Ti2NbTa2C5 (#8), neutral Nb-on-Ti antisite defect (site 1 of 2), 30 atoms per supercell, pure elements as reference / PET-OMAD-S (machine-learned potential) / formation energy 0.85 eV